Task: estimate the r²SCAN result for Mo-segregated W(001)/TiN(001) coincidence interface (substitutional at the W site under greatest compression, 0.80 nm² per solute, 8:9 supercell matching, rotation 45°, in-plane strain in TiN of -0.2% and -0.2%) (remark: not checked against measurements; an idealized interface, with no sites tried inside the TiN).
Answer: impurity segregation energy with respect to the substitutional position in bulk W (negative = attractive) -0.35 eV

Task: estimate the r²SCAN result for an In atom (bonded to 6 O; 2.99 Å from the defect) at interstitial H (charge -1; as H on metal; nearest metals In at 1.9 Å, In at 2.1 Å, Ga at 2.8 Å, In at 3.0 Å and Ga at 3.0 Å) in In-Ga-Zn oxide (amorphous, 1:4:1 metal atomic ratio) (remark: not checked against measurements; a learned potential made the glass; usually not the lowest form at this charge; without the cell's charged background, about 0.2 eV higher per unit of positive charge; with the core hole its sign may differ).
Answer: initial-state In 1s core-level binding energy shift relative to the In average in the defect-free film -0.06 eV and initial-state In 1s core-level shift (CLS) from the same atom's binding energy in the pristine structure 0.04 eV

Q: What does HSE give for N on Si's site next to S on Si's site in diamond cubic Si (Fd-3m) (charge 0, spin 1/2, about C3v symmetry, nucleus: Si with 4 Si at 2.35 to 2.38 Å, 3.8 Å from the atom with the most spin, mean of 6 alike) (remark: the cell is far too small for this state; sensitive to the k-mesh; the isotropic part lacks core polarization)?
A: The smallest-magnitude principal value of the ²⁹Si hyperfine tensor is -13.7 MHz, the ²⁹Si hyperfine parameter A2 (principal values ordered by magnitude) is -14.6 MHz and the ²⁹Si principal hyperfine coupling constant of largest magnitude is -16.1 MHz.

Q: What does PBEsol on r²SCAN+rVV10 geometries give for a ferroelectric Pca2_1 Hf0.5Zr0.5O2(001) film sandwiched between O-terminated RuO2(100) electrodes under short-circuit conditions (8 cation planes thick, ordered alloy, rutile RuO2 strained to fit the film, abrupt single-domain model, polarization counted from cubic fluorite, with 1/2 O removed for each outermost cation at its top interface, polarized away from the top interface) (remark: not checked against measurements; sensitive to spin; sensitive to spin in the reference capacitor; the reference film became distorted at an interface)?
A: The electron barrier shift ΔΦe at the upper interface (nonstoichiometric minus stoichiometric) is -1.39 eV.